r2SCAN meta-GGA gives Li3MoO3F3 (R3) (+1% biaxial strain in the (0001) plane) a strain along the (0001) plane normal of -0.489 %.